When hexagonal ThNi₂Rh₃ (P6/mmm) is calculated with r2SCAN meta-GGA, the E_form is -0.48 eV per atom.
We ran r2SCAN+rVV10 on orthorhombic LaMg₂MnGaP₄ (Pnma) and found that its maximum local magnetic moment is 3.85 μ_B, its μ_0M is 0.00 T and its energy change from FM to the most stable non-FM ordering is -258 meV per magnetic atom.
When tetragonal cobalt dioxide (CoO₂) (I-42d) is calculated with r2SCAN+U, the compression modulus is 8 GPa.
We ran r2SCAN meta-GGA on tetragonal Hf₂TiTaGa₂ (P-4m2) (remark: the magnetic order is undecided) and found that its maximum local magnetic moment is 0.37 μ_B, its μ_0M is 0.00 T, its absolute DOS spin polarization at E_F is 0.00 % and its energy change from FM to the most stable non-FM ordering is -2 meV per magnetic atom.
We ran r2SCAN+rVV10 on rhombohedral BiZn₂Mn₂AlTe₄ (R3m) and found that its volume is 30.0 Å³ per atom.
We ran r2SCAN+U+rVV10 on tetragonal Cs₃MoF₈ (I-42m) and found that its volume is 18.6 Å³ per atom.
When tetragonal TiTaCr (P4/nmm) is calculated with r2SCAN meta-GGA, the net magnetization is 0.00 μ_B/atom.
When Fe2Se3 (C2/m) is calculated with r2SCAN+rVV10, the ρ is 4.74 g/cc and the cohesive energy (E_coh) is 3.91 eV per atom.
When orthorhombic TiVSi₄ (F222) is calculated with r2SCAN meta-GGA, the shear modulus is 135 GPa and the Young's modulus of elasticity is 318 GPa.
When orthorhombic Sr₂Mg₃O₅ (Cmcm) is calculated with r2SCAN meta-GGA, the ρ is 4.25 g/cc, the energy relative to competing phases is 71 meV per atom and the cohesive energy (E_coh) is 5.20 eV per atom.
We ran r2SCAN meta-GGA on tetragonal La₂Fe₃Sn₅ (P4/mnc) (remark: the magnetic order is undecided) and found that its net magnetization is 0.57 μ_B/atom.
When triclinic Sr₂WO₄S (P-1) is calculated with r2SCAN meta-GGA, the E_form is -2.72 eV per atom.
When CdPo (P63mc) (start: HSE06) is calculated with G₀W₀@HSE06 with spin-orbit coupling, the G0W0 class margin is 0.03 eV and the E_inv (G0W0, negative for inverted bands) is -0.60 eV.
We ran r2SCAN+U+rVV10 on Mo2O2BrCl5 (Cm) and found that its shear modulus is 12 GPa and its Young's modulus of elasticity is 30 GPa.
We ran r2SCAN+U on ZnNiZrO5 (P212121) and found that its maximum local magnetic moment is 1.09 μ_B, its μ_0M is 0.14 T and its energy change from FM to the most stable non-FM ordering is 1 meV per magnetic atom.
We ran r2SCAN meta-GGA on YAg3PdO4 (P1) and found that its ρ is 6.87 g/cc, its energy relative to competing phases is 131 meV per atom and its cohesive energy (E_coh) is 4.34 eV per atom.
When Li3NbO3 (Pmn21) is calculated with r2SCAN meta-GGA, the volume is 9.3 Å³ per atom.
We ran r2SCAN meta-GGA on cubic Ag₃Ge₅P₆ (I-43m) and found that its E_form is -0.05 eV per atom.
When monoclinic sulfur (S) (P2₁) is calculated with rev-vdW-DF2, the net magnetization is 0.00 μ_B/atom.
We ran r2SCAN+U on monoclinic Sr₄GaTi₂RuO₁₂ (C2/m) and found that its volume is 11.9 Å³ per atom.
When Ca2PbTe3 (Immm) is calculated with r2SCAN+rVV10, the shear modulus is 26 GPa and the Young's modulus of elasticity is 64 GPa.
When tetragonal ZrFe₂Si₂ (I4/mmm) is calculated with DFT (PBEsol), the ρ is 6.42 g/cc, the energy relative to competing phases is 19 meV per atom and the total density of states (TDOS) at E_F is 0.72 per eV per atom.
We ran HSE06 hybrid DFT on rhombohedral Ba₂Hf₇O₁₆ (R-3) and found that its computed E_g (direct) is 5.93 eV and its computed band gap with SOC is 5.71 eV.
We ran r2SCAN meta-GGA on hexagonal Fe₆SnSb (P-6m2) and found that its ρ is 8.40 g/cc, its energy relative to competing phases is 75 meV per atom, its cohesive energy (E_coh) is 4.15 eV per atom and its total density of states (TDOS) at E_F is 0.59 per eV per atom.
We ran r2SCAN+U on monoclinic RhVOF₄ (Pc) and found that its ρ is 5.06 g/cc, its energy relative to competing phases is 57 meV per atom and its total density of states (TDOS) at E_F is 0.27 per eV per atom.
When tetragonal MnNi₃Al₂ (P4/mmm) is calculated with r2SCAN meta-GGA, the E_form is -0.53 eV per atom.
When orthorhombic CuHfSnO₅ (Cmc2₁) is calculated with r2SCAN+rVV10, the net magnetization is 0.00 μ_B/atom.
We ran r2SCAN+rVV10 on trigonal Mg₁₀MnBi₆Te₂ (P3m1) and found that its E_form is -0.39 eV per atom.
When triclinic Au₂WSiTe₅ (P-1) is calculated with r2SCAN+rVV10, the E_form is 0.02 eV per atom.
When triclinic MnGa₃O₆ (P-1) is calculated with r2SCAN+U, the E_form is -2.12 eV per atom.
When Mg5MnV2O8 (Pm) is calculated with r2SCAN+U, the ρ is 4.35 g/cc and the energy relative to competing phases is 30 meV per atom.
When orthorhombic MnFe₂S₄ (Pmn2₁) is calculated with r2SCAN meta-GGA, the ρ is 3.29 g/cc and the cohesive energy (E_coh) is 4.15 eV per atom.